| compound | space group | functional | remark | result |
|---|---|---|---|---|
| monoclinic Cd2O8Pd2Pt | C2/m, monoclinic | r2SCAN meta-GGA | doubtful | conduction-band effective mass 1.16 m_0 |
| monoclinic AgAu4Hf | C2/m, monoclinic | GAM | - | density of states N(E) averaged over approximately EF ± 0.2 eV 0.477 states/eV per atom |